We ran LAK on cubic intermetallic ScRuCuSn (F-43m) and found that its cell volume per atom is 17.0 Å^3/atom.
When SmAsSe (P4/nmm) (-1.2% biaxial strain in the (001) plane) is calculated with DFT-PBEsol, the a-axis length is 3.913 angstrom, the unit-cell parameter c is 8.673 angstrom, the mass per unit volume is 7.610 g/cc, the nearest-neighbor distance averaged over all atoms is 2.828 angstrom, the smallest first-neighbour distance of samarium is 2.859 angstrom and the longest center-to-vertex distance in the Sm coordination polyhedron is 3.138 angstrom.
When triclinic C₂₀H₁₆Br₂ (P-1) (P = 4.5 GPa) is calculated with rVV10, the conduction-band effective mass is 1.17 m0.
When FeNbO3 (R-3c) is calculated with PET-OMat-S (machine-learned potential), the cell volume per atom is 12.0 Å^3/atom.
We ran mBJ on rhombohedral MgBa₂N₆C₆O₆ (R-3) and found that its reciprocal of the direction-averaged inverse hole effective mass is 4.726 m0.
We ran DFT-r2SCAN on tetragonal intermetallic IrPtNi₂Al₄ (I4mm) and found that its a-axis length is 4.061 angstrom, its unit-cell parameter c is 12.60 angstrom, its mass per unit volume is 9.793 g/cc, its nearest-neighbor distance averaged over all atoms is 2.535 angstrom, its smallest first-neighbour distance of iridium is 2.534 angstrom and its longest center-to-vertex distance in the Ir coordination polyhedron is 3.164 angstrom.
We ran optB88-vdW on orthorhombic HfSi (hafnium silicide) (Cmmm) and found that its computed energy band gap is 0.00 eV.
We ran LAK on Ti4AuAsO2 (P-6m2) (remark: doubtful: it includes the strain energy of another functional's geometry) and found that its enthalpy of formation is -1.48 eV/atom.
When tetragonal intermetallic FeRh₄AuGa₂ (P4/mmm) (+1.5% isotropic strain within the (001) plane) is calculated with PET-OMat-S (machine-learned potential) (remark: doubtful: it relaxed to a cell whose proportions differ from the given one's by over 8%), the strain energy E_s is 1.986 meV per atom and the half-trace of the in-plane stress tensor (compression negative) is 1.505 GPa.
We ran MACE-MPA-0 (machine-learned potential) on Sb4N6O (Pnnm) and found that its K_0 is 60 GPa.
When trigonal intermetallic PdPt₆Au₂In₃ (P3m1) is calculated with DFT-r2SCAN, the DOS within ~0.4 eV of E_F is 0.385 states/eV per atom.
When PbSe (Pm-3m) (at 6 GPa) is calculated with DFT-PBEsol, the DOS within ~0.2 eV of E_F is 0.474 states/eV per atom and the mean Fermi velocity ⟨v_F⟩ is 6.321 10⁵ m/s.